With rev-vdW-DF2, we obtain for Pt(CH$_{3}$)$_{2}$(ads) on PtSi(011) (b < a < c setting) with outermost Si layer (remark: a pose with a barely broken bond is lower; some starts fell apart, so it may be short-lived) a nearest surface Si distance from adsorbate Pt of 2.30 Å, a shortest bond from adsorbate Pt to surface Pt of 2.89 Å, a max. Pt-C bond length (adsorbate) of 2.08 Å and a d_C–H of the adsorbed species of 1.10 Å.